Simulation summary

crystal  symmetry  method  remark  enthalpy of mixing ΔH<sub>mix</sub> from the R-3 end members Sc<sub>3</sub>YO<sub>6</sub> and Sc<sub>3</sub>GaO<sub>6</sub> [meV per atom]
GaYSc<sub>6</sub>O<sub>12</sub>  R-3, #148  HSE06 hybrid DFT  doubtful: it includes the strain energy of another functional's geometry  -18.99